Calculated properties

Q: What does HSE06 give for the fluorine-lithium pair (F_O–Li_Ga) in β-Ga2O3 in C2/m (charge +2, spin 3/2, on the Ga site with 4 O at a mean 1.84 Å and the O site with 4 Ga at a mean 2.01 Å, about Cs symmetry, nucleus: Ga with 4 O at 1.82 to 1.89 Å, 3.55 Å from the atom with the most spin, mean of 2 alike) (remark: the ground state is unsure; the isotropic part lacks core polarization)?
A: The principal ⁶⁹Ga hyperfine value (smallest in size) is -24.9 MHz, the principal ⁶⁹Ga hyperfine value (middle in size) is -25.9 MHz and the principal ⁶⁹Ga hyperfine value (largest in size) is -26.4 MHz.

Task: estimate the HSE06 result for the gallium-vacancy pair (Ga_As–V_As) in ZB GaAs (charge 0, spin 1/2, about C1 symmetry, nucleus: Ga with 3 As at 2.50 to 2.63 Å and 1 Ga at 2.80 Å, 5.2 Å from the atom with the most spin) (remark: the isotropic part lacks core polarization).
Answer: principal ⁶⁹Ga hyperfine value (smallest in size) -60.8 MHz, principal ⁶⁹Ga hyperfine value (middle in size) -61.6 MHz and principal ⁶⁹Ga hyperfine value (largest in size) -64.9 MHz

Task: estimate the HSE06 result for the lithium-magnesium pair (Li_Ga–Mg_Ga) in hexagonal GaN (charge -1, spin 1, about Cs symmetry, nucleus: Ga with 4 N at 1.90 to 1.96 Å, 3.93 Å from the atom with the most spin, mean of 2 alike) (remark: the isotropic part lacks core polarization).
Answer: principal ⁶⁹Ga hyperfine value (smallest in size) -47.3 MHz, principal ⁶⁹Ga hyperfine value (middle in size) -49.0 MHz and principal ⁶⁹Ga hyperfine value (largest in size) -49.6 MHz

Task: estimate the HSE06 result for the gallium-nitrogen pair (Ga_Al–N_O) in α-Al2O3 in R-3c (charge +2, spin 1/2, about C1 symmetry, nucleus: Ga with 5 O at 1.82 to 2.13 Å, part of the defect, 2.64 Å from the atom with the most spin) (remark: the isotropic part lacks core polarization).
Answer: principal ⁶⁹Ga hyperfine value (smallest in size) -39.2 MHz, principal ⁶⁹Ga hyperfine value (middle in size) -44.6 MHz and principal ⁶⁹Ga hyperfine value (largest in size) -45.7 MHz

Task: estimate the HSE06 result for the gallium-hydrogen pair (Ga_Si–H_i) in 4H-SiC (4H polytype, charge -1, spin 1/2, on the quasi-cubic site of Si, about Cs symmetry, nucleus: Ga with 4 C at 1.99 to 2.01 Å, part of the defect, 2.42 Å from the atom with the most spin) (remark: this charge is never the stable one; the isotropic part lacks core polarization).
Answer: principal ⁶⁹Ga hyperfine value (smallest in size) 70.3 MHz, principal ⁶⁹Ga hyperfine value (middle in size) 70.5 MHz and principal ⁶⁹Ga hyperfine value (largest in size) 81.7 MHz

Q: What does HSE06 give for Zr on Ga's site in zinc-blende GaP in F-43m (charge -1, spin 1, about Td symmetry, nucleus: Ga with 4 P at 2.33 to 2.37 Å, 3.91 Å from the atom with the most spin, mean of 12 alike) (remark: the isotropic part lacks core polarization)?
A: The principal ⁶⁹Ga hyperfine value (smallest in size) is 113 MHz, the principal ⁶⁹Ga hyperfine value (middle in size) is 113 MHz and the principal ⁶⁹Ga hyperfine value (largest in size) is 118 MHz.